Calculations on Re on Mo's site beside an adatom of H in free-standing monolayer 2H-MoS2 with r²SCAN+rVV10 yield a thermodynamically stable charge state with the Fermi level at mid-gap of 0.00 e.